Computed values

When MoOCl4(ads) on CH3-precovered Mo(110) with a CH3 areal density of 7.1 × 10^14 cm⁻² (1.12 nm² cell) is calculated with optB88-vdW//rev-vdW-DF2 (remark: the same calculation in rev-vdW-DF2 missed its lab check on clean surfaces; the layer rearranges into a higher form than its reference, and a lower one may exist; an adsorbed state may be short-lived; it may split as it lands), the change in adsorption energy from the clean surface (positive if weaker) is 3.01 eV.
When CH3OH adsorbed on the Ru(0001) surface with 1.9 preadsorbed EtCp ligands per nm² (1.59 nm² cell) is calculated with rev-vdW-DF2 (remark: this method missed its lab check on clean surfaces; the clean surface's cell may differ in width; it binds differently on the clean surface), the change in adsorption energy from the clean surface (positive if weaker) is 0.21 eV.